Simulation summary

4H-SiC (P63mc, No. 186), complex formed by an O-on-C substitution and a N-on-C substitution, 4H structure, charge state +1, defect point group C1 / HSE06 at r2SCAN's lattice / ⟨d(O–Si)⟩ over 3 Si neighbors of the defect O: 1.802 Å / ⟨d(N–Si)⟩ over 3 Si neighbors of the defect N: 1.808 Å